Within MACE-MPA-0 (machine-learned potential), tetragonal Co3Ni5 (P4/mmm) is found to have an enthalpy of formation of 0.00 eV/atom. Within r2SCAN meta-GGA, Cr2N (Pbcn) is found to have an enthalpy of formation of -0.25 eV/atom. As measured, Cr2N (P-31m) has a formation enthalpy of -30.5 kcal/mol (298 K). Within r2SCAN+D3(BJ), monoclinic MgO4 (P2/m) (remark: doubtful: it includes the strain energy of another functional's geometry) is found to have an enthalpy of formation of -0.76 eV/atom. Within BLYP, monoclinic ordered NaAuSe0.5S2.5 (C2) is found to have an enthalpy of formation of -0.45 eV/atom. tetragonal Ba2Sr4TiO8 (I4/mmm) was studied in DFT (PBEsol), where its enthalpy of formation equals -2.84 eV/atom. Within PET-OMat-S (machine-learned potential), Pt3Ni5Ge3Si5 (Cm) is found to have an enthalpy of formation of -0.47 eV/atom. Within rSCAN, cubic Sc2RuCu (Fm-3m) (remark: doubtful: it includes the strain energy of another functional's geometry) is found to have an enthalpy of formation of -0.49 eV/atom. Within r2SCAN meta-GGA, trigonal ordered LuIn0.5Ga0.5CO (P3m1) is found to have an enthalpy of formation of -1.44 eV/atom. Ti4PtNiAl6 (Imm2) was studied in DFT (PBEsol), where its enthalpy of formation equals -0.55 eV/atom. Within mBEEF, tetragonal ordered Al2Sn0.5Si0.5Se (I-4) is found to have an enthalpy of formation of -0.32 eV/atom. Within SG4, hexagonal BaHgPb (P63/mmc) is found to have an enthalpy of formation of -0.51 eV/atom. Within WC, Ta3ZrW2C3 (P3m1) (remark: doubtful: it includes the strain energy of another functional's geometry) is found to have an enthalpy of formation of -0.48 eV/atom. tetragonal Fe2Pt2PdNi (P4mm) was studied in r2SCAN meta-GGA (remark: doubtful: it includes the strain energy of another functional's geometry), where its enthalpy of formation equals -0.18 eV/atom. Within PET-MAD-S 1.6 (machine-learned potential), tetragonal Ba2Ag3Se2S2 (I4/mmm) is found to have an enthalpy of formation of -1.14 eV/atom. Within MS-PBEl, monoclinic ordered TaMo0.5W0.5N (P21/m) (remark: doubtful: it includes the strain energy of another functional's geometry) is found to have an enthalpy of formation of -0.65 eV/atom. Within DFT (PBEsol), cubic CoAuAl (F-43m) (remark: not the ground state) is found to have an enthalpy of formation of 0.15 eV/atom. orthorhombic AlNb2Mo (Immm) was studied in DFT (PBEsol), where its enthalpy of formation equals -0.13 eV/atom. orthorhombic PbCd3SeTe3 (Pmm2) was studied in r2SCAN meta-GGA, where its enthalpy of formation equals -0.51 eV/atom. Within DFT-LDA, hexagonal Sn4C2AsSe (P-6m2) (remark: doubtful: it includes the strain energy of another functional's geometry) is found to have an enthalpy of formation of 0.60 eV/atom. monoclinic ordered Cd0.4Hg0.6S0.4Te0.6 (Cm) was studied in HSE06 hybrid DFT (remark: doubtful: it includes the strain energy of another functional's geometry), where its enthalpy of formation equals -0.39 eV/atom. monoclinic ordered SnCd0.5Hg0.5Se2 (P2/m) was studied in BLYP (remark: doubtful: it includes the strain energy of another functional's geometry), where its enthalpy of formation equals -0.33 eV/atom. monoclinic ordered Ga0.5Al0.5As (Cm) was studied in LAK (remark: doubtful: it includes the strain energy of another functional's geometry), where its enthalpy of formation equals -0.52 eV/atom. MgS2O7 (P-1) was studied in r2SCAN meta-GGA (remark: doubtful: it includes the strain energy of another functional's geometry), where its enthalpy of formation equals -1.85 eV/atom. orthorhombic Sc5PTe4 (Immm) was studied in r2SCAN+D3(BJ), where its enthalpy of formation equals -1.42 eV/atom.